We ran DFT-r2SCAN on Fe13Ge3 [Pm-3m] and found that its iron phonon band centre is 210 1/cm and its germanium phonon band centre is 161 1/cm.
When BiMgCa2N [P4/mmm] is calculated with DFT-r2SCAN, the calcium phonon band centre is 193 1/cm, the magnesium phonon band centre is 213 1/cm, the bismuth phonon band centre is 76 1/cm and the nitrogen phonon band centre is 370 1/cm.
When FeSrF5 [C2/c] is calculated with r2SCAN+U, the strontium phonon band centre is 145 1/cm, the iron phonon band centre is 283 1/cm and the fluorine phonon band centre is 266 1/cm.
When RuCa3O6 [P21/c] is calculated with DFT-r2SCAN, the first moment of the normalized phonon density of states is 323 1/cm, the Debye temperature θD from the average phonon frequency is 619 K, the largest phonon band gap is 33 1/cm, the zero-point energy correction is 60.0 meV/atom and the heat capacity per unit mass at constant volume and 298 K is 0.630 kJ/(kg K).
We ran r2SCAN+U on SnNiF6 [R-3] and found that its nickel phonon band centre is 233 1/cm, its tin phonon band centre is 223 1/cm and its fluorine phonon band centre is 316 1/cm.
When sodium orthoplumbate (Na4PbO4) [P-1] is calculated with DFT-r2SCAN, the sodium phonon band centre is 200 1/cm, the lead phonon band centre is 121 1/cm and the oxygen phonon band centre is 344 1/cm.
When Cr2CoSeS3 [Imm2] is calculated with DFT-r2SCAN, the cobalt phonon band centre is 183 1/cm, the chromium phonon band centre is 232 1/cm, the selenium phonon band centre is 172 1/cm and the sulfur phonon band centre is 271 1/cm.
When ordered Mg0.8Zn0.2O [C2/m] is calculated with DFT-r2SCAN, the magnesium phonon band centre is 347 1/cm, the zinc phonon band centre is 182 1/cm and the oxygen phonon band centre is 435 1/cm.
When cuprous phosphate (Cu3PO4) [P-3m1] is calculated with DFT-r2SCAN, the copper phonon band centre is 125 1/cm, the phosphorus phonon band centre is 617 1/cm and the oxygen phonon band centre is 481 1/cm.
We ran DFT-r2SCAN on Ag6GeO8S [I41/amd] and found that its silver phonon band centre is 99 1/cm, its germanium phonon band centre is 278 1/cm, its sulfur phonon band centre is 648 1/cm and its oxygen phonon band centre is 458 1/cm.
When CsYbS2 [R-3m] is calculated with r2SCAN+rVV10, the first moment of the normalized phonon density of states is 148 1/cm, the Debye temperature θD from the average phonon frequency is 284 K, the largest phonon band gap is 66 1/cm, the zero-point energy correction is 27.5 meV/atom and the heat capacity per unit mass at constant volume and 298 K is 0.256 kJ/(kg K).
We ran DFT-r2SCAN on strontium feldspar (SrAl2Si2O8) and found that its strontium phonon band centre is 112 1/cm, its aluminum phonon band centre is 494 1/cm, its silicon phonon band centre is 602 1/cm and its oxygen phonon band centre is 508 1/cm.
We ran DFT-r2SCAN on MoIn6O12 [R-3] and found that its indium phonon band centre is 164 1/cm, its molybdenum phonon band centre is 246 1/cm and its oxygen phonon band centre is 423 1/cm.
We ran DFT-r2SCAN on magnesium methanide (Mg2C) [Fm-3m] and found that its magnesium phonon band centre is 293 1/cm and its carbon phonon band centre is 447 1/cm.
We ran r2SCAN+U on IrMnZnO6 [P-31c] and found that its zinc phonon band centre is 148 1/cm, its manganese phonon band centre is 325 1/cm, its iridium phonon band centre is 200 1/cm and its oxygen phonon band centre is 477 1/cm.
When C4H4O4N2 [P21/c] is calculated with r2SCAN+rVV10, the carbon phonon band centre is 825 1/cm, the hydrogen phonon band centre is 1660 1/cm, the oxygen phonon band centre is 459 1/cm and the nitrogen phonon band centre is 894 1/cm.
When In2Zn5S8 [I-4m2] is calculated with DFT-r2SCAN, the zinc phonon band centre is 145 1/cm, the indium phonon band centre is 128 1/cm and the sulfur phonon band centre is 262 1/cm.
When fluoride garnet Na1.5Li1.5InF6 is calculated with DFT-r2SCAN, the sodium phonon band centre is 162 1/cm, the lithium phonon band centre is 452 1/cm, the indium phonon band centre is 181 1/cm and the fluorine phonon band centre is 272 1/cm.
When Mg3Si4O12H2 [P-1] is calculated with r2SCAN+rVV10, the magnesium phonon band centre is 353 1/cm, the hydrogen phonon band centre is 1639 1/cm, the silicon phonon band centre is 600 1/cm and the oxygen phonon band centre is 523 1/cm.
We ran r2SCAN+rVV10 on bismuth selenide bromide (BiSeBr) [Pnma] and found that its bismuth phonon band centre is 77 1/cm, its selenium phonon band centre is 147 1/cm and its bromine phonon band centre is 85 1/cm.
When lanthanum monoiodide (LaI) [P63/mmc] is calculated with r2SCAN+rVV10, the lanthanum phonon band centre is 96 1/cm and the iodine phonon band centre is 97 1/cm.
When NiCo3Si8 [Pm-3m] is calculated with DFT-r2SCAN, the cobalt phonon band centre is 255 1/cm, the nickel phonon band centre is 232 1/cm and the silicon phonon band centre is 322 1/cm.
We ran r2SCAN+U on GaFeMgO4 [Imma] and found that its magnesium phonon band centre is 347 1/cm, its iron phonon band centre is 257 1/cm, its gallium phonon band centre is 230 1/cm and its oxygen phonon band centre is 457 1/cm.
When Pu2K2O7 [C2/c] is calculated with DFT-r2SCAN, the potassium phonon band centre is 121 1/cm, the plutonium phonon band centre is 157 1/cm and the oxygen phonon band centre is 357 1/cm.